Simulation summary

rhombohedral Ra8Bi10O27 (No. 148) by r²SCAN => E_f -1.80 eV/atom
tetragonal ZnNi2O4 (No. 88) by Boltzmann equation in r²SCAN+U (remark: without scattering by spins) => κ_L,max/κ_L,min at 300 K from the r²SCAN+U phonon BTE 1.06, lattice thermal conductivity along the least conductive direction at 300 K (BTE, r2SCAN+U) 21.54 W/(m K), r2SCAN+U BTE lattice thermal conductivity κ_lat at 300 K, averaged over x, y and z 21.97 W/(m K)
orthorhombic MgSnAsP (No. 24) by HSE06 => magnetization M 0.00 Bohr magnetons per atom
monoclinic KNd2NbO6 (No. 12), temperature: 300, mass of: K, mass: 156.0 by Boltzmann equation in the hybrid HSE06, with K's mass set to 156 => HSE06 Boltzmann-transport mean phonon thermal conductivity at 300 K with mass substitution on one element 3.14 W/(m K), lattice thermal conductivity along the most conductive direction at 300 K from the Boltzmann transport equation (HSE06, atomic mass of one element changed) 3.74 W/(m K), lattice thermal conductivity along the least conductive direction at 300 K (BTE, HSE06, atomic mass of one element changed) 2.71 W/(m K), ratio of maximum to minimum directional lattice thermal conductivity at 300 K from the Boltzmann transport equation with HSE06 and a modified atomic mass for one element 1.38, HSE06-BTE mean phonon thermal conductivity κ_ph at 300 K with no isotope disorder and the mass of one element substituted 3.16 W/(m K), mean frequency-normalised phonon broadening at 300 K from HSE06 Boltzmann transport with one element's atomic mass artificially changed 2.75 %
orthorhombic CuCdAlTe3 (No. 20), temperature: 300 by Boltzmann equation in r²SCAN => lattice thermal conductivity (κ_xx + κ_yy + κ_zz)/3 at 300 K (r2SCAN, BTE) 4.35 W/(m K), r2SCAN BTE phonon thermal conductivity κ_ph in the direction of poorest heat conduction at 300 K 3.37 W/(m K), lattice thermal conductivity anisotropy ratio κ_max/κ_min at 300 K (BTE, r2SCAN) 1.48, mean relative phonon linewidth at 300 K (BTE, r2SCAN) 1.39 %, off-diagonal fraction κ_OD/κ_L at 300 K (BTE, r2SCAN) 2.21 %
monoclinic BaCrTeO6 (No. 5) by r²SCAN => MFP below which phonons contribute 50% of κ_lat at 300 K (r²SCAN, BTE) 16.9 nm, four-phonon contribution to the total scattering rate of heat-carrying phonons at 300 K (BTE, r2SCAN) 5.3 %
B2 ScMg (No. 221) by r²SCAN => bulk modulus 52 GPa
HfS3 (P21/m), (001) surface by r²SCAN+D4 => VBM depth below vacuum 6.24 eV